{"compound": "EtSH adsorbed on Cu(100), with half a layer of Cl in fourfold hollows (c(2×2))", "system": "molecular adsorption, coverage 0.99 nm⁻²", "method": "r²SCAN+rVV10", "d_min(S_ads···Cl_surf), nonbonded [Å]": 3.58}